N_O defect in a-In-Zn-O (In/Zn = 1/3), at an O site originally bonded to Zn at 1.93 Å, Zn at 1.96 Å, In at 2.17 Å, Zn at 2.19 Å, Fermi level at the conduction band minimum, against ½N2 and ½O2 by HISS (remark: a learned potential made the glass; not checked against measurements, and a related check on crystals missed; one site in one model) => formation energy (charge +1) 5.54 eV, formation energy (charge -1) 3.73 eV
reaction MoF* → Mo* + F* on Mo/N-terminated β-Mo2N(001) by optB88-vdW//rev-vdW-DF2 (remark: this method puts whole depositions too far uphill) => reaction energy (each species adsorbed separately) 0.68 eV